{"compound": "GeSb2SeTe3", "space_group": "R3m", "system": "P_Se center, (0001) biaxial strain ε∥ = -1.5% (ordered-cell indexing), 1 of 4 sublattice sites", "method": "DFT (LDA)", "remark": "doubtful: it includes the strain energy of another functional's geometry", "substitution energy [eV]": 0.84}